Calculated properties

r²SCAN+rVV10 predicts that VS<sub>2</sub>Br<sub>2</sub> (P-1, no. 2) has a density of 3.92 g/cm³, an energy above competing phases of 21 meV/atom and a cohesive energy of 3.63 eV/atom.
r2SCAN gives Ru<sub>2</sub>SrNaO<sub>6</sub> (I4/mmm, no. 139) a density of 5.87 g/cm³, an energy above competing phases of 12 meV/atom, a cohesive energy of 4.97 eV/atom and a states at Fermi level of 0.15 per eV per atom.
r2SCAN predicts that Mn<sub>3</sub>OC<sub>2</sub>N<sub>4</sub> (P-3m1, no. 164) has a density of 3.90 g/cm³, an energy above competing phases of 27 meV/atom and a cohesive energy of 5.30 eV/atom.
PBE predicts that rhodium monoarsenide (RhAs) (P2<sub>1</sub>3, no. 198) has a density of 9.50 g/cm³, an energy above competing phases of 131 meV/atom, a cohesive energy of 4.69 eV/atom and a states at Fermi level of 0.05 per eV per atom. In experiments on RhAs (cherepanovite, Pnma), the density is 9.72 g/cm³ (natural mineral with minor Ru, Pt, Ni, calculated from X-ray cell).